rev-vdW-DF2 predicts that adsorbed CH3O on Ru(0001) with preadsorbed CH3 at 5.9 per nm² (surface cell area 1.02 nm²) has a minimum adsorbate–surface O–Ru distance of 2.13 Å, an intra-adsorbate C–H bond length of 1.10 Å and an intra-adsorbate C–O bond length of 1.42 Å.